At the r2SCAN on r2SCAN+rVV10 geometries level, an N atom (in Cl3H2NTa; bonded to 2 H and Ta) of the adsorbed product of the step O-TaCl4* + NH3 → O-TaCl3(NH2)* + HCl (earlier: TaCl5 binds at O-H and loses Cl as HCl) on (101)-oriented α-cristobalite SiO<sub>2</sub> with a single-silanol surface concentration of 4.9 × 10¹⁴ cm⁻² (surface concentration Γ = 0.61 nm⁻²) (remark: the product may have lower forms) shows a ground-state QTAIM charge of N of -1.31 e, a Bader charge on core-ionised N, counting the hole's positive charge of -1.25 e and a screening electrons gained by the adsorbate with the core hole (Bader count, which overstates charge transfer) of 0.16.
At the r2SCAN on r2SCAN+rVV10 geometries level, an N atom (in C4H12N2Zr; bonded to 2 C and Zr, and to Ga of the surface) of the adsorbed product of the step O-H* + O-Zr(NMe2)3* → (O)2Zr(NMe2)2* + HNMe2 (earlier: Zr(NMe2)4 binds at O-H and loses NMe2 as HNMe2) on amorphous InGaZnO4 with 6.9 OH per nm² (coverage 0.86 per nm²) (remark: one small patch, and a learned potential made the glass; the surface is metastable, as it has a lower form; the product may have lower forms) shows a ground-state QTAIM charge of N of -1.22 e, a Bader charge on core-ionised N, counting the hole's positive charge of -1.18 e and a screening electrons gained by the adsorbate with the core hole (Bader count, which overstates charge transfer) of 0.33.
According to r2SCAN on r2SCAN+rVV10 geometries, a surface N atom (bonded to 5 Ti, and to W of the adsorbate; level with the adsorbate-free surface's top heavy atom) beside the adsorbed product of the step W(NtBu)2(NMe2)2 → W(NtBu)2(NMe2)* + NMe2* on clean TiN(100) slab (surface concentration Γ = 0.86 nm⁻²) (remark: the product may have lower forms) has a ground-state QTAIM charge of N of -1.81 e and a Bader charge on core-ionised N, counting the hole's positive charge of -1.51 e.
According to r2SCAN meta-GGA, the Ge-Sc pair (GeAl–ScAl) in Al1 N1 (charge state -1) has a Bader charge of one N atom 3.4 Å from the defect center of -2.29 e, an Al Bader charge averaged over 2 atoms located 3.4 Å from the center of the defect of 2.41 e, a Bader charge of one Al atom 3.7 Å from the defect center of 2.44 e, a N Bader charge averaged over 2 atoms located 4.2 Å from the center of the defect of -2.40 e and a Bader charge of one N atom 5.7 Å from the defect center of -2.40 e.
According to r2SCAN on r2SCAN+rVV10 geometries, a surface N atom (bonded to 3 H and Si; donating an H bond to F, donating an H bond to N; level with the adsorbate-free surface's top heavy atom) beside intact adsorbed WF6 on (10-10) surface of β-Si<sub>3</sub>N<sub>4</sub> with NH<sub>2</sub> and NH coverages of 4.5 and 4.5 nm⁻² (surface concentration Γ = 0.76 nm⁻²) (remark: a bond of the surface opens) has a ground-state QTAIM charge of N of -1.56 e and a Bader charge on core-ionised N, counting the hole's positive charge of -1.48 e.
According to r2SCAN on r2SCAN+rVV10 geometries, an N atom (in C10H31N5Ta; bonded to H, 2 C and Ta; donating an H bond to O) of reacted Ta(NMe2)5 (turned into C10H31N5Ta (with H from the slab, on O)) on hydroxylated monoclinic ZrO2(-111), with 4.5 bridging OH per nm² (coverage 0.75 per nm²) (remark: other products may be lower) has a ground-state QTAIM charge of N of -1.23 e, a Bader charge on core-ionised N, counting the hole's positive charge of -1.23 e and a screening electrons gained by the adsorbate with the core hole (Bader count, which overstates charge transfer) of 0.10.